DFT results

formula, symmetry, case, theory, result
Ti₁₃Al₃H₄, "Im3̄m, cubic", -, r2SCAN, net magnetic moment 0.0 μB per atom
ZrMn2Ge2, I4/mmm, -, r2SCAN, largest atomic moment 2.64 μB; magnetisation 0.73 T; size of the spin polarisation at Fermi level 4 %; lead of parallel spins over the best other order 4 meV per magnetic atom
gamma-VH2, Fm-3m, "double counting: fixed, kelvin: 600", PBEsol+DMFT at 600 K with a fixed double counting, "magnetic ions' share of the states at the poorer edge of the gap by DMFT, taken as 0 if there is no gap or a wide band sets it 0.0 %"
FeSc₃O₆, "R32, rhombohedral", -, r²SCAN+U, net magnetic moment 0.0 μB per atom
MnCoGe, P4/nmm, -, r2SCAN, formation energy 0.0 eV per atom
TlSr₂MnO₅, "P4/mmm, tetragonal", -, r²SCAN+U, net magnetic moment 0.0 μB per atom
FePd₂Be₃, "P4/mmm, tetragonal", -, r2SCAN, shear modulus 76 GPa; Young's modulus 197 GPa
LiCo₃Rh₄, "I4/mmm, tetragonal", -, r2SCAN, net magnetic moment 1.4 μB per atom
PaRu₃B₂, "P6/mmm, hexagonal", -, r2SCAN, density 11.81 g/cm³; cohesive energy 6.87 eV/atom; states at Fermi level 0.682 per eV per atom
MoOs₂B, "P6̄m2, hexagonal", (0001) facet, r2SCAN, surface energy 3.2 J/m²
Ba₂Fe₂O₅, "R3̄m, rhombohedral", -, r2SCAN, formation energy -2.3 eV per atom
wurtzite-derived Zn2SbN3, Cmc21, -, r2SCAN, density 6.32 g/cm³; cohesive energy 3.29 eV/atom